CaUF6 [P-6m2, No. 187] by DFT-r2SCAN → crystallographic density Dx 6.50 g/cc, cohesive energy of the solid 5.66 eV atom⁻¹
Li2CdAl2Te5 [C2, No. 5] by HSEsol → ΔHf -0.76 eV atom⁻¹